Computed values

When Hg₂Zn₂SeTe₃ [Pm, monoclinic] (+1% biaxial strain in the (001) plane) is calculated with Stillinger-Weber (force field), the volume is 30 Å³/atom.
When a two-dimensional crystal of CdMgCl₄ (+3.2% biaxial strain in its plane) is calculated with RPBE, the electron affinity is 4.0 eV.
We ran r²SCAN+rVV10 on Al₂O₃ [R3̄, rhombohedral] and found that its bulk modulus is 214 GPa. Measurements on Al2O3 (R-3c) find a bulk modulus of 250 GPa (ceramic, hot-pressed, density 3.92 g/cm3, ultrasonic velocity).
When SrHfCu₁₀ [P6/mmm, hexagonal] (+1.5% biaxial strain in the (10-10) plane) is calculated with LDA, the volume is 14 Å³/atom.
When Sb₂SSeI₂ [Pmn2₁, orthorhombic] (-2% biaxial strain in the (001) plane) is calculated with PBE+D3(BJ), the mean electron mass is 0.28 m_e.
We ran PBEsol on HfRuN₂ [P4/mmm, tetragonal] and found that its density is 12.11 g/cm³, its mean distance to the nearest neighbour is 2.190 Å, its lattice constant a is 3.103 Å, its lattice constant c is 4.380 Å and its mean distance from the Ru site to its 6 nearest neighbours is 2.193 Å.
We ran r²SCAN on SnV4Ge5 [I-4] and found that its density of states within about 0.2 eV of the Fermi level is 0.828 states/eV per atom.
When InAl₂PAs₂ [Imm2, orthorhombic] (+2.4% biaxial strain in the (010) plane, other dimensions held) is calculated with PBE (remark: doubtful), the static permittivity is 14.
We ran LAK on TaMoS4 [R3m] and found that its density of states within about 0.2 eV of the Fermi level is 0.358 states/eV per atom.
We ran PBEsol on Si3Ge5 [P-43m] and found that its computed smallest direct gap is 0.446 eV.
We ran LDA on Ti₅S₂Se₈ [P3̄m1, trigonal] (remark: doubtful: it includes the strain energy of another functional's geometry) and found that its energy of formation is -1.2 eV/atom.
When InGaZnO₄ [R3m, rhombohedral] is calculated with CHGNet 0.3.0 (machine-learned potential), the volume is 12 Å³/atom.